Calculated properties

Within r²SCAN on HSE06 geometries, Hf on Al's site next to Ti on Al's site in wurtzite AlN (space group P63mc) (charge -1, spin 3/2, about C1 symmetry, nucleus: Ti with 4 N at 2.07 to 2.18 Å, part of the defect and with the most spin) (remark: transition-metal guests' couplings missed their lab check; the ground state is unsure; much of the isotropic part may be the PAW potential's error; the orbital term is left out, and may be large; in a test radical the isotropic part was over 25% off the all-electron value) is found to have an isotropic ⁴⁷Ti hyperfine coupling a of -10.2 MHz.
A nearest-neighbor C_Al–V_O pair in α-Al2O3 (N↑ − N↓ equivalent to 0 μB at q = +3 and 1 μB at q = +2, higher-lying local minimum at q = +3) was studied in r2SCAN meta-GGA (remark: one charge is never the lowest (negative U)), where its mass-weighted displacement ΔQ between the charge states (+3/+2) equals 1.80 amu^½ Å and its largest displacement of an atom between the charge states (+3/+2) equals 0.28 Å.
The nearest metal to an H on metal at an O vacancy holding two H (charge +2) in amorphous Ga2O3 was studied in LAK on r²SCAN geometries (remark: such values missed their lab check; a learned potential made the glass), where its size of the quadrupole coupling C_Q of ⁷¹Ga (mean over 8 sites where that is Ga) equals 16.4 MHz, its size of the quadrupole coupling C_Q of ⁷¹Ga (lowest of 8 sites where that is Ga) equals 10.7 MHz, its size of the quadrupole coupling C_Q of ⁷¹Ga (highest of 8 sites where that is Ga) equals 27.7 MHz, its scatter (1σ) of the size of the quadrupole coupling C_Q of ⁷¹Ga (over 8 sites where that is Ga) equals 5.8 MHz, its size of the quadrupole coupling C_Q of ⁷¹Ga (mean over the 4 sites where it's bonded to 3 O and 1 H) equals 18.8 MHz and its size of the quadrupole coupling C_Q of ⁷¹Ga (mean over the 4 sites where it's bonded to 4 O and 1 H) equals 13.9 MHz.
A C atom (in C4H12NOSi; bonded to N and 3 C) of the adsorbed product of the step O-SiH2(NHtBu)* + OH → O-SiH(NHtBu)(OH)* + H (earlier: SiH2(NHtBu)2 binds at O-H and loses NHtBu as tBuNH2) on (101) surface of α-cristobalite SiO2 with a single-silanol density of 4.9 nm⁻² (surface coverage 0.61 nm⁻²) was studied in PBEsol ΔSCF on r²SCAN+rVV10 geometries (remark: its lab check passed, but had no case like this; the product may have lower forms), where its core-level C 1s binding energy (from the vacuum level of the adsorbate-free surface, calibrated to one measured line) equals 291.69 eV.
Within PBE0-D3(BJ)/SMD//B3LYP-D4, the aqueous cleavage of the Ge-Ge bond of Ge(OH)F2-GeH3 (a cluster model of germanium) by F⁻ (3 further explicit waters, etchant at 1 mol/L, associative path) (remark: this method missed its lab check) is found to have a Gibbs energy of the reactant complex relative to the separated reactants (25 °C) of 27.6 kJ/mol, a Gibbs energy of the first transition state relative to the separated reactants (Ge-F forms and Ge-O forms, 25 °C) of 95.7 kJ/mol, a Gibbs energy of the first intermediate relative to the separated reactants (adduct, 25 °C) of 42.0 kJ/mol, a Gibbs energy of the second transition state relative to the separated reactants (Ge-Ge breaks, 25 °C) of 142.6 kJ/mol, a Gibbs energy of the second intermediate relative to the separated reactants (with the bond broken and a new group on the center, 25 °C) of 122.2 kJ/mol and a Gibbs energy of the third transition state relative to the separated reactants (2 H transfers, 25 °C) of 120.9 kJ/mol.
Within LAK on r²SCAN geometries, an O atom (bonded to 1 In and 2 Ga at 1.85 to 2.08 Å) in amorphous ternary oxide containing indium and gallium in a mole ratio of 1 to 2 (quenched sample no. 5, free of defects) (remark: such values missed their lab check; a learned potential made the glass) is found to have a quadrupole coupling C_Q of ¹⁷O of 4.47 MHz.
Within HSE06 ΔSCF on r²SCAN geometries, an In atom (neighbours O at 2.13, 2.15, 2.18 and 2.31 Å; H at 1.78 Å; nearest metal Ga at 3.18 Å; 1.78 Å from the defect) at an O vacancy holding one H (charge -1; as H on metal; the missing O was bonded to 2 In and 2 Ga; nearest metals Ga at 2.3 Å, In at 2.3 Å, Ga at 2.5 Å, In at 2.7 Å and Ga at 2.8 Å) in amorphous In-Ga oxide (In:Ga = 1:1) (remark: not checked against measurements; a learned potential made the glass; it may ionize in a larger cell; metals trap two of the electrons, and in HSE06 such forms are almost never as stable as charge +1; without the cell's charged background, about 0.2 eV higher per unit of positive charge) is found to have a core-level In 3d binding-energy shift (relative to its element's mean in the defect-free film) of -0.11 eV.
Within r²SCAN+rVV10, the reaction B-O + CH3OH → B-OCH3 + H-O of one molecule with one B-O bond in borophosphosilicate glass with three B and two P to 14 Si (modelled as Si28B6P4O75) (mean over 3 typical bonds) (remark: this method missed its lab check on reaction energies; the glass is a bond-switching model; at some sites the attacked bond doesn't fully break; at some sites the energy may include a settling of the glass) is found to have a reaction energy (from the free gas and the empty glass, negative if favourable) of -0.08 eV.
Within RPBE at r²SCAN's lattice, B on Si's site next to Mg on Si's site in 4H-SiC (space group P63mc) (4H polytype, charge -1, C1 symmetry, local vibrational mode: the 3rd highest of 3, mostly of atoms other than the defect's B, in a phonon gap) (remark: its lab check passed, but had no case like this; the ground state's spin is unsure) is found to have a harmonic wavenumber of 650 cm-1.
Bi_i in WN (space group No. 221) was studied in r2SCAN meta-GGA (remark: not checked against measurements; it pushes an atom of W off its site), where its solution energy (against bulk Bi) equals 7.33 eV.
Within ωB97X-D3(BJ), the transition state for the gas-phase protolysis reaction RuCl4 + N2H4 → Ru(NH2NH)Cl3 + HCl (on the singlet surface) (remark: spin-contaminated) is found to have a magnitude of the imaginary frequency of 903 cm-1, a total Hirshfeld charge on the first reactant's atoms of -0.38 e and a magnitude of the net spin population on the first reactant's atoms of 0.01.
The reaction La-O + NH3 → La-NH2 + H-O of one molecule with one La-O bond in a-La2Hf2O7 (at one 2.43 Å bond picked for a low transition state, with the attacked La bonded to 5 O, and the leaving O to 1 Hf and 2 La at angles of 118° and 129° to the bond, before the molecule comes) was studied in r²SCAN+rVV10 (remark: a learned potential made the glass), where its Bader charge of the attacked La equals 2.14 e and its Bader charge of the leaving O equals -1.34 e.
Within r2SCAN meta-GGA, diffusion of the pair of substitutional Cl and a vacancy on N sites along the Σ7 (21-30) twin boundary in WC-type TaN (remark: not checked against measurements; not relaxed in its magnetic state) is found to have a segregation energy from the same defect in bulk TaN (negative if bound) of -5.40 eV.
a bilayer of PtSSe (S-Pt-Se from the bottom) on PtSe2 in AbC BaC stacking (sites lettered from the bottom, anions in capitals, strained to a common lattice) was studied in HSE06 on r²SCAN+rVV10 geometries (remark: not checked against measurements), where its theoretical band gap equals 1.24 eV.
Within DD-PBE0 on HSE06 geometries, a nearest-neighbor F_O–F_O pair in HfO2 (space group No. 29) (S = 1/2 center of charge -1 and roughly C1 symmetry, on one O site coordinated by 3 Hf at 2.10 Å on average and another by 4 Hf at 2.18 Å on average) (remark: this charge is never the stable one; the electron may be partly the host's own) is found to have a net spin on all the F atoms of 0.02 electrons, a net spin on all the Hf atoms of 0.69 electrons and a net spin on all the O atoms of 0.29 electrons.
cation–anion co-doped tetragonal Hf0.5Zr0.5O2 (P42/nmc) with Ta on 12.5% of cation sites and N on 6.25% of anion sites (relaxed lattice parameters and positions (zero stress), one Hf14Zr14Ta4O60N4 SQS, no configurational averaging) was studied in r2SCAN meta-GGA (remark: not checked against measurements), where its shortest edge of the pseudocubic cell equals 5.064 Å, its middle edge of the pseudocubic cell equals 5.086 Å and its longest edge of the pseudocubic cell equals 5.229 Å.
An O atom (bonded to 2 In and 1 Zn; 2.38 Å from the defect) at an O vacancy holding one H (charge -1; as H on metal; the missing O was bonded to 3 In and 1 Zn; nearest metals Zn at 2.1 Å, In at 2.3 Å, In at 2.5 Å, In at 2.5 Å and In at 2.8 Å) in a-InGaZnO4 at a low density of 5.53 g/cm³ was studied in HSE06 on r²SCAN geometries (remark: such values missed their lab check; a learned potential made the glass; it may ionize in a larger cell; metals trap two of the electrons, and in HSE06 such forms are almost never as stable as charge +1), where its quadrupole coupling C_Q of ¹⁷O equals 3.01 MHz.
the second transition state in the aqueous cleavage of the Si-Ge bond of Si(GeH3)(OH)2-GeH3 (a cluster model of SiGe) by HF with HCl (3 further explicit waters, etchant at 1 mol/L, its parts already together, associative path; at this point: 2 H transfers) was studied in B3LYP-D4/C-PCM, where its Si-Ge distance (bond to the leaving group) equals 2.403 Å and its magnitude of the imaginary frequency equals 415 cm-1.
Within rev-vdW-DF2, O3 on O-precovered Ir(211) (9.1 O/nm²) (simulation cell of 1.09 nm² in the surface plane) (remark: this method missed its lab check on clean surfaces; the layer rearranges into a higher form than its reference, and a lower one may exist; an adsorbed state may be short-lived; it may split as it lands; the layer has a lower arrangement that the search missed; the search may have missed a lower arrangement of the layer) is found to have an adsorption energy (negative if bound) of -1.17 eV.
Al(OH)2(H2O)–AsH2 + H3O⁺(aq) (Al–As acid hydrolysis, AlAs cluster model) (3 extra explicit H2O, [etchant] = 1 M, hydrolysis pathway) was studied in LC-ωPBE-D3(BJ)/SMD//B3LYP-D4 (remark: this method missed its lab check; the change with temperature is unreliable; the metal has fewer neighbors than in many solids, so may react far more easily than its film; the metal may hold too few waters; ωB97M-V's barriers on metals are below measured ones), where its log10 of the Eyring rate per bond in s⁻¹ (80 °C, 1 mol/L of etchant) equals 5.1 and its log10 of the Eyring rate per bond in s⁻¹ (160 °C, 1 mol/L of etchant) equals 4.7.
Within r²SCAN with semicore states, an O atom (bonded to 2 In, 1 Ga and 1 Zn at 1.96 to 2.18 Å) in amorphous In-Ga-Zn-O (In:Ga:Zn = 1:1:2) (quenched sample no. 7, free of defects) (remark: such values missed their lab check; a learned potential made the glass) is found to have a quadrupole coupling C_Q of ¹⁷O of 3.22 MHz.
The reaction Hf* + 4 F* + 3 NH3(g) → Hf vacancy + HfF(NH2)3(g) + 3 HF(g) at a top Hf atom (originally bonded to 6 F) on HfF4(100) (lateral cell area of 1.52 nm²) was studied in rev-vdW-DF2//r²SCAN+rVV10 (remark: r2SCAN+rVV10 missed its lab check on which materials etch), where its overall reaction energy per atom removed equals 6.24 eV.
vacant O site near the junction of GeO2 with the (001) surface of Ge (2.1 Å into the amorphous GeO2 from interface 1, total charge 0, reaction: Ge-Ge + HF → Ge-F + H-Ge) was studied in r²SCAN+rVV10 (remark: one path at one site in one model; the reactants have a lower arrangement; not checked against measurements), where its energy of the initial state relative to the neutral site alone and HF in the gas equals -0.42 eV.
the third transition state in the aqueous cleavage of the Si-N bond of Si(NH2)F2-N(SiH3)2 (a cluster model of silicon nitride) by HF with H3PO4 (3 further explicit waters, etchant at 1 mol/L, its parts already together, associative path; at this point: 2 H transfers) was studied in B3LYP-D4/C-PCM, where its Si-N distance (bond to the leaving group) equals 1.866 Å and its magnitude of the imaginary frequency equals 567 cm-1.
Within r²SCAN+rVV10, the reaction Al-O + H2 → Al-H + H-O of one molecule with one Al-O bond in a-Al2SiO5 (one typical bond, r = 1.76 Å, θ(Al–O–Al) = 114°/128° to it, nearest neighbors of attacked Al: 4 O, of leaving O: 3 Al) (remark: a learned potential made the glass) is found to have a zero-point correction to the energy of the molecule beside the bond before it reacts (relative to the free gas and the empty glass) of 0.11 eV.
Within HISS, substitutional Nb on an Hf site near the amorphous HfO2/amorphous SiO2 interface (distance to interface 2 = 0.2 Å, in a-HfO2, O coordination number 7) (remark: one site in one model; not converged with the cell's size; the same calculation in HSE06 missed its lab check) is found to have an effective correlation energy U (charge 0) of 1.33 eV and an effective correlation energy U (charge -1) of 0.52 eV.
Se substituting for Si at the 30° Shockley partial in Si (space group No. 227) (Burgers vector 1/6⟨112⟩, line along ⟨110⟩, glide plane (111), core structure: glide set, with its core atoms paired along the line, one defect per 15.4 Å of line) was studied in r2SCAN meta-GGA (remark: this method missed its lab check), where its binding energy to the dislocation (positive if they attract, Fermi level at mid-gap, charge 0 at the core and +1 in the bulk) equals 0.76 eV, its binding energy to the dislocation (positive if they attract, charge +1) equals 0.64 eV and its binding energy to the dislocation (positive if they attract, charge 0) equals 0.95 eV.
An ordered monolayer of C6H6O (R-OH → RO* + H*, R = phenyl, H* on a surface anion) on clean monoclinic ZrO2(-111) was studied in r²SCAN+rVV10 on rev-vdW-DF2 geometries (remark: this kind of calculation missed its lab check), where its packing density with the lowest energy per molecule (out of 2.25 and 4.51) equals 2.25 molecules/nm².
Os_N in Ta4N5 (space group No. 87) (most favorable crystallographically distinct site) was studied in optB86b-vdW on r²SCAN geometries (remark: not checked against measurements), where its solution energy (against bulk Os and N2) equals 5.24 eV.
Within HSE06 hybrid DFT, a nearest-neighbor Ta_Hf–V_O pair in ordered Hf0.5Zr0.5O2 (space group No. 7) (polar orthorhombic phase, Hf and Zr in alternate (001) planes, charge -2, spin 1/2, on the O site with 1 Hf and 2 Zr at a mean 2.11 Å, about C1 symmetry, nucleus: Zr with 6 O at 2.16 to 2.46 Å and 1 Ta at 2.83 Å, 2.83 Å from the atom with the most spin) (remark: hardly checked against measurements for such a metal; the isotropic part lacks core polarization) is found to have an axial ⁹¹Zr hyperfine coupling b (A∥ = a + 2b) of 3.86 MHz.
A nearest-neighbor Ti_Mg–V_O pair in periclase (MgO) (charge 0, spin 1, about C4v symmetry, nucleus: Ti with 5 O at 2.14 to 2.27 Å, part of the defect and with the most spin) was studied in DD-PBE0 on HSE06 geometries (remark: transition-metal guests' couplings missed their lab check; the orbital term is left out, and may be large), where its axial ⁴⁷Ti hyperfine coupling b (A∥ = a + 2b) equals -7.50 MHz.
An O atom (neighbours Ga at 1.85 Å (which has 4 O), Ga at 1.88 Å (5 O), Zn at 2.02 Å (4 O)) in amorphous ternary oxide containing gallium and zinc in a mole ratio of 5 to 1 (sample 1, generated by quenching, no defect introduced, smeared by 1 eV, energy axis anchored to the peak position measured for ZnO) was studied in r²SCAN with half a core hole (remark: such values missed their lab check; a learned potential made the glass), where its onset of the O K-edge absorption (where the cross-section reaches 0.25 Mb) equals 532.70 eV, its centroid of the O K-edge absorption (over 528 to 548 eV) equals 539.09 eV, its peak energy of the O K-edge absorption (1st of 3 peaks) equals 534.7 eV, its peak energy of the O K-edge absorption (2nd of 3 peaks) equals 537.3 eV and its peak energy of the O K-edge absorption (3rd of 3 peaks) equals 541.6 eV.